DFT-HSE06 run on In12C2P3N (P1) (remark: doubtful: it includes the strain energy of another functional's geometry) finished: energy of mixing from In6CN2 and In6CP2 in the C2/m structure = 16.41 meV/atom